First-principles data

Within r2SCAN+rVV10, ordered RuBr2.5Cl0.5 (#38) is found to have a mean atomic volume of 25.8 A^3/atom.

CaVF6 (#12) was studied in r2SCAN+U, where its 3d-projected electron count per V site in the occupied bands equals 2.7, its occupied V 3d band center relative to the valence band maximum equals -4.20 eV, its 2p-projected electron count per F site in the occupied bands equals 5.6 and its occupied F 2p band center relative to the valence band maximum equals -4.03 eV.